Simulation summary

According to r2SCAN+D3(BJ), orthorhombic ordered Mo0.5W0.5NbS2Se2 [Pmm2] has a mean nearest-neighbour (NN) distance of tungsten for a coordination number of 6 of 2.528 angstrom.
At the PBEsol level, orthorhombic W3GeO8 [Immm] shows a mean nearest-neighbour (NN) distance of tungsten for a coordination number of 6 of 2.025 angstrom.
According to r²SCAN, monoclinic Ta3W5N8 [C2/m] has a mean nearest-neighbour (NN) distance of tungsten for a coordination number of 6 of 2.197 angstrom and a mean nearest-neighbour (NN) distance of tantalum for a coordination number of 6 of 2.203 angstrom.
According to r²SCAN, Nb4MoWC2N4 [Cm] has a mean nearest-neighbour (NN) distance of tungsten for a coordination number of 6 of 2.190 angstrom and a mean nearest-neighbour (NN) distance of molybdenum for a coordination number of 6 of 2.197 angstrom.